First-principles data

When a Si atom (bonded to 1 O at 1.61 Å, 1 H at 1.67 Å and 2 Si at 2.38 to 2.39 Å; bonded to the added H; 1.2 Å into the Si from the interface) at an O vacancy with added H (charge +1; 1.3 Å into the Si from the interface) in a stack of Si(001)–SiO$_{2}$ interface model 2 is calculated with DFT-HSE06 (remark: one small model of the interface), the IAO atomic charge of silicon in the electronic ground state is 0.81 e.
We ran DFT-HSE06 on a Si atom (bonded to 1 H at 1.48 Å, 1 N at 1.77 Å and 2 C at 1.89 to 1.90 Å; 0.7 Å into the 4H-SiC from the interface) in a stack of nitrided SiO2 on 4H-SiC(11-20) (remark: one small model of the interface) and found that its IAO atomic charge of silicon in the electronic ground state is 1.03 e.